First-principles data

Li8ThO6 [No. 148]; r2SCAN; energy above hull: 59 meV/atom; cohesive energy: 4.74 eV/atom; density: 4.18 g/cm³; formation energy with spin-orbit coupling: -2.367 eV/atom
SrPtSnGe2 [No. 107]; r2SCAN; plasma frequency: 5.09 eV; rms Fermi velocity: 8.18 ×10⁵ m/s; resistivity times mean free path: 16.4 ×10⁻¹⁶ Ω m²; lowest plasma frequency: 4.26 eV; highest plasma frequency: 5.46 eV; resistivity times mean free path along best axis: 14.7 ×10⁻¹⁶ Ω m²
Fr2NiMnF6 [No. 160]; r²SCAN+U; sizes of spin moments (with spin-orbit coupling, Ni): 1.74 μB; sizes of spin moments (with spin-orbit coupling, Mn): 4.28 μB; net spin moment (with spin-orbit coupling): 2.00 μB per formula unit
Pd6PtGe2 [No. 166]; r2SCAN; computed band gap with spin-orbit coupling: 0.00 eV